First-principles data

| crystal | space group | system | theory | remark | result |
|---|---|---|---|---|---|
| Mg<sub>3</sub>Hg<sub>5</sub>S<sub>5</sub>Te<sub>3</sub> | No. 156 | - | PET-OMat-S (machine-learned potential) | - | frequency of the lowest Γ-point optical mode (negative values denote imaginary frequencies) 12.81 cm^-1 |
| Mg<sub>6</sub>ZrO<sub>8</sub> | No. 225 | - | RPA@r2SCAN | - | formation energy -3.05 eV per atom |
| Ca2HfZrSbP3 | Pm | +1% biaxial strain in the (001) plane | HSE03+SOC | - | mean density of states in a window of roughly ±0.2 eV centred on E<sub>F</sub> 0.117 states/eV per atom; energy relative to the unstrained structure 1.977 meV per atom; direction-averaged in-plane stress σ<sub>ip</sub> (positive for tension) 1.387 GPa |
| Ga2AlN3 | I-4m2 | -1.5% biaxial strain in the (110) plane | SevenNet-0 (machine-learned potential) | - | V/N 11.2 Å³ per atom |
| SbAsO<sub>4</sub> | No. 88 | - | LDA | without LO-TO splitting | highest phonon wavenumber at q = 0 (without LO–TO splitting) 774 cm^-1 |
| HfNbAg | No. 129 | - | GGA-PBEsol | - | frequency of the lowest Γ-point optical mode (negative values denote imaginary frequencies) 68.14 cm^-1 |
| beta-ZrSi | Cmcm | - | HSE12s | - | frequency of the lowest Γ-point optical mode (negative values denote imaginary frequencies) 163.8 cm^-1 |
| SrMg<sub>6</sub>Al<sub>2</sub> | No. 123 | - | AM05 | - | formation energy -0.04 eV per atom |
| InPO<sub>4</sub> (indium orthophosphate) | No. 216 | - | vdW-DF2 | doubtful | hole effective mass (harmonic mean over directions) 3.244 mₑ |
| Al2PSb | Pmc21 | +0.5% biaxial strain in the (001) plane | r²SCAN | without LO-TO splitting | highest phonon wavenumber at q = 0 (without LO–TO splitting) 418 cm^-1 |
| Ag2Au2SnPbO4 | C2 | +1% biaxial strain in the (001) plane | r²SCAN | - | frequency of the lowest Γ-point optical mode (negative values denote imaginary frequencies) 26.01 cm^-1 |
| ZrVSe<sub>4</sub> | No. 12 | - | r2SCAN-L | doubtful: it includes the strain energy of another functional's geometry | formation energy -1.10 eV per atom |